tetragonal BaCdBiF(100) slab (space group P4/nmm, tetragonal), 6.9 Å thick by DFT-HSE06 -> electron affinity 2.5 eV
BaMgAg2V2O8 (space group P-3) by DFT-PBEsol -> C13 60.94 GPa, C33 114.3 GPa, C44 32.10 GPa, Poisson's ratio from the Hill-averaged bulk and shear moduli 0.339